DFT results

Compound	System	Theory	Remark	Result
an isolated pair of neutral Cu and Cs atoms	lowest electronic state found, relative to the separate atoms	scalar-relativistic Hartree-Fock	not checked against measurements; the basis may hold a barely bound electron too tightly	interaction energy at a separation of 0.4 Å 4530.4 eV
Ar + Kr system (two neutral atoms in free space)	lowest electronic state found, relative to the separate atoms	scalar-relativistic r2SCAN	this method missed its lab check on noble gases' repulsion below 80 eV	interaction energy at a separation of 1.8 Å 11.40 eV; interaction energy at a separation of 2 Å 6.207 eV; interaction energy at a separation of 2.2 Å 3.289 eV; interaction energy at a separation of 2.4 Å 1.695 eV; interaction energy at a separation of 2.6 Å 0.846 eV; interaction energy at a separation of 2.8 Å 0.406 eV
Cl + Rb system (two neutral atoms in free space)	lowest electronic state found, relative to the separate atoms	scalar-relativistic CCSD(T)	not checked against measurements	interaction energy at a separation of 1.5 Å 20.61 eV; interaction energy at a separation of 1.6 Å 14.08 eV; interaction energy at a separation of 1.8 Å 5.269 eV; interaction energy at a separation of 2 Å 0.355 eV; interaction energy at a separation of 2.2 Å -2.253 eV
V + Br system (two neutral atoms in free space)	lowest electronic state found, relative to the separate atoms	scalar-relativistic Hartree-Fock	not checked against measurements	interaction energy at a separation of 1.2 Å 52.93 eV; interaction energy at a separation of 1.3 Å 36.34 eV; interaction energy at a separation of 1.4 Å 24.21 eV; interaction energy at a separation of 1.5 Å 15.79 eV; interaction energy at a separation of 1.6 Å 9.834 eV; interaction energy at a separation of 1.8 Å 2.609 eV